We ran r2SCAN+SOC on the (110) face of Ru2IrSi3 (P4/mmm, No. 123) (10.4 Å slab) and found that its surface energy is 0.88 J/m².

We ran PET-OMat-S (machine-learned potential) on the (110) surface of TiSe (Pnma) (6.0 Å film) and found that its surface energy is 0.95 J/m².

When the (10-10) face of RhNi3 (P63/mmc, No. 194) (8.8 Å slab) is calculated with DFT-r2SCAN, the surface energy is 2.16 J/m².

We ran PET-OMAD-S (machine-learned potential) on the (11-20) face of LaPdGaAl (R3m, No. 160) (8.5 Å slab) and found that its surface energy is 1.16 J/m².

We ran DFT-PBEsol on the (110) surface of Nb5Te4 (I4/m) (14.5 Å film) and found that its surface energy is 0.51 J/m².

We ran DFT (LDA) on the (100) face of PbSn2S2Se (Cmc21, No. 36) (11.3 Å slab) (remark: doubtful: it includes the strain energy of another functional's geometry) and found that its surface energy is 0.25 J/m².

When the (311) surface of L12 AuCu3 (Pm-3m) (4.5 Å film) is calculated with DFT-PBEsol, the surface energy is 1.65 J/m².

When the (110) face of fergusonite LaNbO4 (C2/c, No. 15) (14.6 Å slab) is calculated with DFT-HSE06, the surface energy is 0.96 J/m².

We ran DFT-PBEsol on the (10-10) surface of SrAgIn (P-62m) (6.7 Å film) and found that its surface energy is 0.76 J/m².

We ran DFT-PBEsol on the (001) face of Sb4Se3Te3 (Immm, No. 71) (10.8 Å slab) and found that its surface energy is 0.23 J/m².

We ran DFT-r2SCAN on the (0001) face of La8Ir3 (R-3, No. 148) (12.2 Å slab) and found that its surface energy is 0.80 J/m².

We ran DFT-PBEsol on the (100) face of HfZrAg (P4/nmm, No. 129) (7.7 Å slab) and found that its surface energy is 1.83 J/m².